According to DFT-r2SCAN, NaCaN [Pnma] has a net magnetic moment μ of 0.00 μB per atom.